First-principles data

At the r²SCAN level, Ce4Co3Ir7B4 (R-3m) shows a maximum magnetic moment on an individual atom of 0.75 Bohr magnetons, a saturation magnetic polarisation J_s of 0.04 T and a magnitude of the spin polarisation of the Fermi-level density of states of 6 %.

At the r²SCAN level, Yb2ZrS4 (I4/mmm) shows a net magnetization of 0.00 μ_B/atom.

At the r²SCAN level, Li5Ni2NbO8 (Pc) (remark: the magnetic order is undecided) shows a net magnetization of 0.00 μ_B/atom.

At the r²SCAN level, Co2BeSi (P2_1) shows a formation energy of -0.31 eV/atom.

At the GGA-PBE level, ThCr2Si2-type SmIr2Si2 shows a formation energy of -1.06 eV/atom.

At the r²SCAN level, GdNi3Al2 (P6/mmm) shows a K_0 of 133 GPa.

At the r²SCAN level, Ti6InAlN2 (Fm-3m) shows a ρ_calc of 5.32 g/cm3, a cohesive energy (E_coh) of 5.36 eV/atom and a total DOS at the Fermi energy of 0.87 per eV per atom.

According to r2SCAN+U, SrPbV2O6 (I4mm) has a ρ_calc of 6.36 g/cm3 and a formation energy ΔE_cp relative to the most competing phases of 56 meV per atom.